DFT results

| Compound | Space group | Theory | Remark | Result |
|---|---|---|---|---|
| cubic Hf2PdAg | Fm-3m | GGA-PBEsol | without LO-TO splitting | highest optical phonon frequency at Γ 132 cm^-1 |
| orthorhombic La2PtSn3 | Imm2 | PET-OMAD-S (machine-learned potential) | without LO-TO splitting | highest optical phonon frequency at Γ 223 cm^-1 |
| Ti3In | Pm-3n | MACE-MPA-0 (machine-learned potential) | - | ΔE_f -0.13 eV atom⁻¹ |
| tetragonal CsLi2TeCl | I4mm | HSE06 | - | calculated E_g (direct) 3.574 eV |